First-principles data

According to DFT-r2SCAN, diamond-cubic germanium has an aggregate compressional wave velocity V_P of 5.239 km s⁻¹, a transverse acoustic velocity v_T in polycrystalline form of 3.223 km s⁻¹ and a Debye temperature from elastic wave velocities of 372.7 K. Measurements on it find a longitudinal speed of sound of 5400 m/s (low frequency), a transverse speed of sound of 3.26 km/s and a Debye temperature of 370 K (diamond, 0 K).

According to DFT-PBEsol, the (100) surface of BaAl4 (I4/mmm) (9.0 Å film) has a N(E) within ~0.2 eV of E_F of 0.491 states/eV per atom.